Within r2SCAN, NbNiIr (space group P63/mmc) is found to have an optical dielectric constant (real part, 633 nm) of 13 and an ε″(633 nm) of 20.
Within r2SCAN, SrIrAl6 (space group P4/mmm) is found to have an optical dielectric constant (real part, 633 nm) of -2.9 and an ε″(633 nm) of 12.
TaIrTe4 (space group Cm) was studied in r2SCAN+rVV10, where its optical dielectric constant (real part, 633 nm) equals 14 and its ε″(633 nm) equals 12.
Within r2SCAN, LaYGaAl (space group Amm2) is found to have an optical dielectric constant (real part, 633 nm) of 2.4 and an ε″(633 nm) of 16.